Computed values

r²SCAN+rVV10 predicts that the reaction OH* + phenol → OPh* + H2O (surface group's replacement) on OH-terminated α-cristobalite SiO$_2$(101) with 4.9 OH nm⁻² as single silanols (cell area 1.63 nm²) has a saddle-point distance R(H···O) of the bond formed in the reaction of 1.14 angstrom, a saddle-point distance R(Si···O) of the bond formed in the reaction of 1.96 angstrom, a saddle-point distance R(O···H) of the bond broken in the reaction of 1.27 angstrom, a saddle-point distance R(Si···O) of the bond broken in the reaction of 1.75 angstrom and a lower bound on the magnitude of the unstable-mode frequency at the transition state of 889 cm^-1.
r²SCAN+rVV10 gives the reaction N2H4 → NHNH2* + H* (dissociative adsorption) on clean monoclinic ZrO$_2$ (-111) surface (cell area 1.33 nm²) a saddle-point distance R(H···O) of the bond formed in the reaction of 1.23 angstrom, a saddle-point distance R(N···Zr) of the bond formed in the reaction of 2.21 angstrom, a saddle-point distance R(H···N) of the bond broken in the reaction of 1.31 angstrom and a lower bound on the magnitude of the unstable-mode frequency at the transition state of 932 cm^-1.
r²SCAN+rVV10 predicts that the reaction O-H* + O-Sn(OMe)3* → (O)2Sn(OMe)2* + MeOH (later ligand exchange; following O-H* + Sn(OMe)4 → O-Sn(OMe)3* + MeOH; the grafted Sn is bonded to one O and one OH of the surface) on hydroxylated (110) face of rutile SnO$_2$ with 4.7 terminal OH and 4.7 bridging OH per nm² (1.29 nm² supercell) (remark: sensitive to the slab's thickness; the starting surface has a lower form) has a R(H-O) in the transition-state geometry, new bond of 1.21 angstrom, a transition-state interatomic distance of the O–H bond broken in the reaction of 1.24 angstrom, a transition-state interatomic distance of the Sn–O bond broken in the reaction of 2.13 angstrom and a ν$_i$(TS), lower bound of 976 cm^-1.
r²SCAN+rVV10 predicts that the reaction O-H* + Ti(OiPr)4 → O-Ti(OiPr)3* + iPrOH (first ligand exchange) on OH-covered wurtzite ZnO(0001) with 5.6 bridging OH groups per nm² (1.08 nm² supercell) (remark: crowded by its periodic images; the polar slab has an unscreened field) has a R(H-O) in the transition-state geometry, new bond of 1.21 angstrom, a R(Ti-O) in the transition-state geometry, new bond of 2.11 angstrom, a transition-state interatomic distance of the O–H bond broken in the reaction of 1.21 angstrom, a transition-state interatomic distance of the Ti–O bond broken in the reaction of 2.19 angstrom and a ν$_i$(TS), lower bound of 944 cm^-1.